Calculated properties

clean (001) face of HfO₂ in the monoclinic phase, C atom (bonded to 2 H, C and Al; one of 2 alike) of intact adsorbed AlEt3, θ = 0.95 nm⁻² / HSE06 ΔSCF on r2SCAN+rVV10 geometries (remark: not checked against measurements; the surface is metastable, as it has a lower form; at best metastable, as a reacted form is lower) / binding-energy shift ΔE_B of the C 1s level relative to C with 2 H, C and Al as neighbors in gaseous Et3Al -0.64 eV